Task: estimate the r2SCAN on r2SCAN+rVV10 geometries result for a free-standing (100) slab of polar orthorhombic (Pca21) Hf₀.₅Zr₀.₅O₂ with 6 cation layers (polar axis c, Hf and Zr in alternate planes, 2×1 cell, bare) (remark: not checked against measurements).
Answer: surface energy (mean of both faces) 1.59 J/m², energy relative to the bulk monoclinic (P21/c) phase 476.9 meV per cation, energy of the crystal that it was cut from relative to the bulk monoclinic (P21/c) phase 54.6 meV per cation and vacuum level at the polarization's positive face minus that at its negative face -0.72 eV

Task: estimate the HSE06 on r2SCAN geometries result for an O atom (bonded to 2 In and 2 Ga; 2.71 Å from the defect) at an O vacancy holding one H (charge +1; as H on metal; the missing O was bonded to 1 In and 3 Ga; nearest metals Ga at 2.1 Å, Ga at 2.1 Å, In at 2.2 Å, Ga at 2.4 Å and Ga at 3.2 Å) in a-InGaO (In:Ga = 1:2) (remark: such values missed their lab check; a learned potential made the glass).
Answer: quadrupole coupling C_Q of ¹⁷O 1.65 MHz

Q: What does rev-vdW-DF2 give for an AbbA CbA-stacked antiparallel heterobilayer of HfSe₂ on GaSe (sites lettered from the bottom, anions in capitals, strained to a common lattice) (remark: not checked against measurements)?
A: The electrostatic potential step (vacuum above minus below) is -44.8 mV, the interlayer shear mode of rigid layers is 14.9 cm-1 and the interlayer breathing mode of rigid layers is 26.3 cm-1.

Task: estimate the a mean-field microkinetic model on optB88-vdW//rev-vdW-DF2 (worse than guessing on published processes) result for thermal ALD of Ru on Ru(0001) using Ru(tmm)(CO)₃ and H₂O (doses: 10 Pa for 2 s then 100 Pa for 10 s, with 5 s purges, tmm: trimethylenemethane) (remark: this model missed its lab check; the model has no sink for the precursor's carbon, so any that stays limits growth; no growth of Ru, with solid C favoured; that may be false, as this functional puts deposition too far uphill; not yet steady).
Answer: net Ru growth per cycle (200 °C) 0.0052 atoms/nm²

Task: estimate the r2SCAN+rVV10 result for a surface Al atom (bonded to 2 F and O, and to F of the adsorbate; 0.2 Å below the adsorbate-free surface's top heavy atom) beside intact adsorbed BF3 on amorphous Al₂O₃ surface with F at an areal density of 7.2 atoms/nm² (coverage 0.90 per nm²) (remark: one small patch, and a learned potential made the glass; the surface is metastable, as it has a lower form; a bond of the surface opens).
Answer: shortest bond length Al-F 1.64 Å, longest bond length Al-F 1.66 Å, bond length Al-O 1.77 Å and bond length Al-F (to the adsorbate) 1.80 Å

Task: estimate the r2SCAN + T-matrix and Boltzmann transport result for substitutional Ta on the In site (TaIn) in indium gallium zinc oxide in R3m, rhombohedral (ordered model, charge +2, no free-carrier scattering, 1e20 defects/cm³, 300 K, relaxation-time approximation) (remark: this method missed its lab check on dopants that give free carriers; the defect's scattering is probably a little low; the real, disordered material conducts heat much less well).
Answer: phonon frequency (below which 50% of the heat is carried) 1.4 THz and phonon mean free path (below which 50% of the heat is carried) 230 nm

Task: estimate the r2SCAN+rVV10 result for rock salt AlN with Mg on 4.17% of the cation sites and Ta on 2.08% of the cation sites (stress-free, one quasi-random Al45Mg2TaN48 cell).
Answer: volume per cation site 16.71 Å³

Task: estimate the r2SCAN+rVV10 result for an m-Hf₀.₅Zr₀.₅O₂ (1̄11) slab in vacuum (P21/c, 6 cation layers) (Hf and Zr in alternate planes, bare, doped with 1 Sr for Hf and 1 O vacancy per 44 Å² cell, dopants in the outermost cation layer) (remark: not checked against measurements; the k-mesh can miss a band edge).
Answer: ionisation energy (face near the dopants) 5.53 eV, ionisation energy (far face) 6.84 eV, electron affinity (face near the dopants) 1.59 eV, electron affinity (far face) 2.89 eV and computed band gap (counting any surface states) 3.94 eV